Formula	Space group	Case	Theory	Remark	Ionization potential [eV]
indium tungstate (100) surface	Pbcn, no. 60	13.5 Å thick film	hybrid DFT (HSE06)	-	9.30
AgCoF4 (010) surface	Cmmm, no. 65	3.6 Å thick film	DFT (r2SCAN)	not the ground state	7.22
In3Te2	-	thin film exposing the (11-20) face, approx. thickness 9 Å, Sc instead of the outermost In	hybrid DFT (HSE06)	-	4.27
WMoS2Te2	-	neutral W vacancy in a sheet, 36-atom cell	HSE12s	doubtful	4.68